According to HISS, an O vacancy with added Se near the interface of amorphous SiO2 on amorphous InGaZnO4 (model 2) (0.5 Å into the amorphous InGaZnO4 from interface 1) (remark: one site in one model; includes a wider rearrangement of the stack; a lower structure may be missing; not checked against measurements) has a passivation reaction energy (negative if exothermic) exchanging atoms with trigonal Se (Fermi level at mid-gap of amorphous InGaZnO4) of 0.36 eV and a passivation reaction energy (negative if exothermic) from H2Se, releasing H2 (Fermi level at mid-gap of amorphous InGaZnO4) of 0.39 eV.
At the r2SCAN level, oxygen vacancy with incorporated selenium near the interface between amorphous Al2O3 and the amorphous InGaZnO4 beneath it (within non-crystalline Al2O3, 0.6 Å from interface no. 1) (remark: one site in one model; a lower structure may be missing; the passivant doesn't stay bonded at the defect; includes a wider rearrangement of the stack; its depth differs with its charge; not checked against measurements) shows a passivation reaction energy (negative if exothermic) exchanging atoms with trigonal Se (Fermi level at mid-gap of amorphous InGaZnO4) of 2.24 eV and a passivation reaction energy (negative if exothermic) from H2Se, releasing H2 (Fermi level at mid-gap of amorphous InGaZnO4) of 2.07 eV.